Computed values

PBEsol run on Ba2CaBiO6 (space group R-3), Na-on-Ca substitution (Na_Ca), 1 in 4 finished: substitution energy E_sub = 5.15 eV
r2SCAN+D3(BJ)-ATM+SOC run on Hf2Ti2BiSb (space group I4mm), Cd substituting for Sb, 1 in 5 (remark: doubtful: it includes the strain energy of another functional's geometry) finished: substitution energy E_sub = 2.09 eV
vdW-DF run on NbMo5PtAg (space group Pmm2), Au-on-Ag substitution (Au_Ag), 1 in 4 (remark: doubtful: it includes the strain energy of another functional's geometry) finished: substitution energy E_sub = -0.84 eV
r2SCAN run on Hf5FeSb2 (space group C2/c), Mo-on-Fe substitution (Mo_Fe), 1 in 4 finished: substitution energy E_sub = 0.33 eV
PBEsol run on Ag3PS4 (space group Pmn21), Ir-on-P substitution (Ir_P), 1 in 4 finished: substitution energy E_sub = 1.82 eV
PET-OMat-S (machine-learned potential) run on Ru4NiAl5 (space group P4/mmm), Cu-on-Ni substitution (Cu_Ni), 1 in 4 finished: substitution energy E_sub = 0.58 eV
LDA run on MgP2 (space group Cmce), Sn-on-P substitution (Sn_P) (4-fold site), 1 in 24 (remark: doubtful: it includes the strain energy of another functional's geometry) finished: substitution energy E_sub = 1.60 eV
r2SCAN+D3(BJ) run on InGa2AlSe4 (space group P3m1), Zn-on-Al substitution (Zn_Al) (next to 1 In and 3 Se), 1 in 6 finished: substitution energy E_sub = 0.82 eV